DFT results

When Hg₃AsClI₂ in Pm, No. 6 is calculated with SCAN+rVV10, the hole eff. mass (directional harmonic avg.) is 0.096 m_e.
When Cs₄RbCuO₂Te in P4/mmm, No. 123 (+3.38% shear strain between [110] and [001]) is calculated with PBEsol, the energy difference ΔE with respect to the unstrained lattice is 0.620 meV atom⁻¹ and the shear stress τ is 0.167 GPa.
We ran revPBE0 on Li₂Zn₂PSb in R3m, No. 160 and found that its calculated lowest direct bandgap is 1.472 eV.
We ran r2SCAN on TiPtAl in P6₃/mmc, No. 194 (+1.2% uniaxial strain along [11-20]) (remark: without LO-TO splitting) and found that its highest Γ-point phonon frequency is 342 cm-1.
When MgCuZn in I4mm, No. 107 is calculated with PET-OMAD-S (machine-learned potential), the Voigt–Reuss–Hill shear modulus is 35.44 GPa, the isotropic Young's modulus in the Voigt–Reuss–Hill (VRH) scheme is 91.75 GPa, the elastic modulus C11 is 93.00 GPa, the elastic modulus C12 is 74.64 GPa, the elastic modulus C13 is 61.32 GPa and the elastic modulus C33 is 91.05 GPa.
We ran PBEsol on K₄CdBi₂ in R3̄m, No. 166 and found that its elastic modulus C33 is 27.59 GPa, its elastic modulus C44 is 2.81 GPa, its polycrystalline Poisson's ratio ν (Hill average) is 0.301, its isotropic aggregate V_P is 2.318 km/s, its isotropic aggregate V_S is 1.236 km/s and its Debye characteristic temperature from elastic data is 114.9 K.
We ran r2SCAN on Ga₃Al₂N₄P in Cm, No. 8 (-1% biaxial strain in the (010) plane) (remark: without LO-TO splitting) and found that its highest Γ-point phonon frequency is 711 cm-1.
When SnSi₃CGe₃ in Pm, No. 6 is calculated with mBEEF, the average DOS within approximately ±0.4 eV of the Fermi level is 0.108 states/eV per atom.
When BePb4S5 in R-3m is calculated with HSE06, the formation energy is -0.4 eV/atom.
We ran r²SCAN+D3(BJ)-ATM on YTiWIr₂ in I4̄m2, No. 119 and found that its calculated VBM–CBM gap is 0.0 eV.
When CaAg2In in Fm-3m (on the lattice of YAg2In) is calculated with TM (remark: doubtful), the mean magnitude of the group velocity on the Fermi surface is 7.762 10⁵ m/s.
When Ti₃Ta₃Si₄ in Amm2, No. 38 is calculated with AM05 (remark: doubtful: it includes the strain energy of another functional's geometry), the formation energy is -0.8 eV/atom.
When TaNbSe in P4/nmm, No. 129 is calculated with PBEsol+DMFT, the highest long-lived on-site d-electron moment in the paramagnetic (PM) phase is 0.090 Bohr magnetons, the largest equal-time local magnetic moment of any d shell is 1.720 Bohr magnetons and the mass enhancement m*/m is 1.075.
When SrCa₄CdSe₆ in C2/m, No. 12 is calculated with PBEsol (remark: doubtful: the cell and its end members may not have kept one structure), the ΔH_mix relative to SrCa₅Se₆ (C2/m) and SrCd₅Se₆ (C2/m) is 18.32 meV atom⁻¹.
We ran HSE06 on Pb₃ZnS₂Se₂ in R3m, No. 160 (on the lattice of Pb3CdS2Se2) and found that its calculated lowest direct bandgap is 1.201 eV.
We ran PBEsol+D3 on Ga4PAs2Sb in P-42m (remark: doubtful: it includes the strain energy of another functional's geometry) and found that its formation energy is -0.3 eV/atom.